## Cu3Mn2O8 (P-1)
r²SCAN+U results
hole mass (at 16° from a): 2.6 m_e
hole mass (at 9° from [01−1]): 6.3 m_e
hole mass (at 15° from [1−1−1]): 9.6 m_e